With DFT-r2SCAN, we obtain for AlCuSi2As4 [I-42m, no. 121] a density ρ of 4.40 g/cm3, a decomposition energy (negative if stable) of 33 meV per atom and a cohesive energy E_c of 3.75 eV atom⁻¹.
Calculations on GaIn3LiP3TeS [Imm2, no. 44] (temperature: 300) with r2SCAN+rVV10 yield a phonon thermal conductivity along the c axis at 300 K from r2SCAN Boltzmann transport calculations of 3.08 W/mK.
With Boltzmann equation in PET-MAD, on a structure that the potential relaxed and DFT didn't, we obtain for Zn2GeAsTe2I [Pm, no. 6] (temperature: 300) a relative coherence contribution to the lattice thermal conductivity at 300 K (BTE, machine-learned potential) of 0.91 %, a τ_4ph⁻¹/τ_tot⁻¹ for heat-carrying phonons at T = 300 K (machine-learned potential, Boltzmann equation) of 12.8 %, a MFP below which phonons contribute 50% of κ_lat at 300 K (ML potential, BTE) of 38.1 nm, an a-axis lattice thermal conductivity at 300 K (BTE, machine-learned potential) of 3.40 W/mK, a κ_L along b at 300 K (BTE, MLIP) of 5.92 W/mK and a phonon thermal conductivity along the c axis at 300 K from the BTE with an ML potential of 3.48 W/mK.
Calculations on Cu2DySi2 [I4/mmm, no. 139] with DFT-r2SCAN yield a room-temperature resistivity of 9.7 μΩ·cm.
With r2SCAN+rVV10, we obtain for SiTe2 (silicon ditelluride) [I-42d, no. 122] a shear modulus of 12 GPa and a tensile modulus of 30 GPa.
Calculations on SnNb2Hf [P4_2/mmc, no. 131] with DFT-r2SCAN yield a calculated electronic band gap of 0.00 eV.
Calculations on HgTe2 [P-42_1m, no. 113] with r2SCAN+rVV10 yield a shear modulus of 13 GPa and a tensile modulus of 33 GPa.
Calculations on CdCuGe3As5 [P1, no. 1] with r2SCAN+rVV10 yield an atomic volume of 23.0 A^3/atom.
With DFT-r2SCAN, we obtain for Al2PdRh [Fm-3m, no. 225] a density ρ of 7.96 g/cm3, a decomposition energy (negative if stable) of 72 meV per atom, a cohesive energy E_c of 5.16 eV atom⁻¹ and a DOS at the Fermi level of 0.52 per eV per atom.
With DFT-HSE06, we obtain for Sb4TeS5 [Pmn2_1, no. 31] (carriers: electrons) a minimum vertical separation between the two lowest conduction bands near the CBM (HSE06 without SOC, up to 5 eV) of 0.00 eV.
With DFT-r2SCAN, we obtain for Bi7BaRb6O21 [R-3, no. 148] a formation energy of -1.33 eV atom⁻¹.
With DFT-r2SCAN, we obtain for orthorhombic perovskite samarium scandate a formation energy of -3.83 eV atom⁻¹.